formula & case & theory & remark & density [g/cm³] & effective polar phonon frequency [cm-1] \\
\hline
HfO₂ (monoclinic, P21/c) & epitaxial constraint: polar phase (101), biaxial strain -1%, orientation chosen by lowest energy for this phase & r²SCAN+rVV10 & the monoclinic phase is strongly distorted & 9.988 & 189 \\